With r2SCAN+rVV10, we obtain for a cubic LuPd(100)/cubic FeS2(100) stack (remark: this method failed a lab check: work of separation) a work of separation of 2.78 J/m².